DFT results

We ran r²SCAN+rVV10 on AlYbCsSe3 (space group Cmcm) and found that its Se 4p orbital occupancy per atom is 4.7 and its occupied Se 4p band centre relative to E_F is -4.23 eV.

We ran r2SCAN meta-GGA on Zn3PtIr2Zr3 (space group P-62m) and found that its imaginary part of the dielectric constant due to interband transitions at 3 eV is 16 and its imaginary part of the dielectric constant due to interband transitions at 5 eV is 10.